DFT results

Cr2FeNi9 (P4/mmm) was studied in r²SCAN, where its imaginary part of the dielectric constant due to interband transitions at 0.5 eV equals 82, its imaginary part of the dielectric constant due to interband transitions at 0.75 eV equals 63, its imaginary part of the dielectric constant due to interband transitions at 1 eV equals 45, its imaginary part of the dielectric constant due to interband transitions at 1.25 eV equals 43, its imaginary part of the dielectric constant due to interband transitions at 1.5 eV equals 38 and its imaginary part of the dielectric constant due to interband transitions at 2 eV equals 30.
Within r²SCAN, trigonal AuMg₃ (P-3c1, trigonal) is found to have a bare intraband plasma frequency ħω_p of 5.41 eV, a minimum unscreened plasma energy over polarizations of 4.64 eV, a plasmonic quality factor −ε_1/ε_2 at 633 nm of 0.65, a solar absorptance at zero transmittance of 28 %, a visible light transmission (VLT) through a 10 nm film of 18 % and a mean imaginary part of the interband dielectric function from 800 to 2500 nm of 35.